DFT results

compound  space group  system  theory  energy of substitution [eV]
Fe2CoGa  P4/mmm  Si substituting for Ga, 1 in 8  r²SCAN  -0.18